Calculated properties

(001)-oriented NiCa2 surface in Cmcm, #63, 4.0 Å film by HISS => electronic DOS in a window of about ±0.2 eV centered on the Fermi energy 0.593 states/eV per atom